Calculated properties

Y6Fe2Al (Immm) | r²SCAN | largest local spin moment inside an integration sphere 2.39 μB
NaSn3P3 (Pmc21) | r²SCAN+rVV10 | shortest Sn–P distance 2.51 Å | shortest Na–P distance 2.95 Å
RuAuZn (P4/nmm) | r²SCAN | size of the Zn NMR quadrupolar coupling C_Q 2.13 MHz | highest Zn NQR frequency 0.639 MHz
Sr8Ag2P (C2/m) | r²SCAN+rVV10 | ρλ figure of merit along the worst transport axis 86.7 ×10⁻¹⁶ Ω m² | current spin polarisation P -26 %
CrSbI6 (C2) | r²SCAN+U+rVV10 | heat of formation -0.45 eV per atom
SbAsTe3 (Pnma) | r²SCAN+rVV10 shifted to the HSE06 gap | calculated onset–gap separation (E_onset − E_gap) 0.15 eV | direct absorption onset at α = 10 μm⁻¹ 1.20 eV | α at 589 nm (direct transitions only) 76 per μm | theoretical maximum power conversion efficiency of a 0.5 μm thick solar cell from direct absorption 24.4 %
Ba3ZnON2 (P4/mmm) | HSE06 | calculated energy band gap 1.29 eV
TiNiRhGa (I-4m2) | r²SCAN | ρλ figure of merit along the worst transport axis 59.8 ×10⁻¹⁶ Ω m²